GeS₂ (amorphous), one HF molecule, at one cell's bottleneck, in a ring of 8 Ge and 8 S atoms, centred 2.41 Å from the nearest atom of the undisturbed glass, closest contact H to S 1.97 Å / r2SCAN on r2SCAN+rVV10 geometries (remark: not checked against measurements; a learned potential made the glass) / barrier to permeation (highest point of the easiest path through the glass, relative to the free gas) 0.09 eV / barrier to diffusion (highest point of the easiest path through the glass, relative to the lowest site) 0.46 eV
bixbyite indium oxide in Ia3̄, cubic, complex of Ga incorporated on the In sublattice and N incorporated on the O sublattice, charge +2, spin 1/2, on the In site with 6 O at a mean 2.19 Å, about C1 symmetry, nucleus: Ga with 4 O at 1.91 to 2.05 Å and 1 N at 1.92 Å, part of the defect, 1.92 Å from the atom with the most spin / r2SCAN on HSE06 geometries (remark: the isotropic part lacks core polarization; in a test radical the isotropic part was over 25% off the all-electron value) / isotropic ⁶⁹Ga hyperfine coupling a -107 MHz / axial ⁶⁹Ga hyperfine coupling b (A∥ = a + 2b) 3.01 MHz
HZO in Pc, monoclinic, complex of Ta incorporated on the Hf sublattice and an O-site vacancy, polar orthorhombic phase, Hf and Zr in alternate (001) planes, charge +3, on the O site with 2 Hf at 2.13 to 2.25 Å and 2 Zr at 2.13 to 2.26 Å, atom: O with 1 Ta at 1.90 Å, 1 Hf at 2.28 Å and 1 Zr at 2.28 Å, 1.9 Å from the defect / r2SCAN / Bader charge of O (ground state) -1.27 e / change in the Bader charge of O (from the perfect crystal) 0.05 e
a-SiO₂ terminated by OH at an areal density of 4.1 nm⁻², band of the torsion of CH3 bonded to C (one mode per cell) at the reacting site after the step O-H* + SiMe3(NEt2) → O-SiMe2(NEt2)* + CH4, 1.5 nm² cell / PBEsol (remark: not checked against measurements; one small patch, and a learned potential made the glass; the product may have lower forms; less sure, as it couples to atoms that were held) / infrared intensity (per cell, field normal to the surface) 0.7 km/mol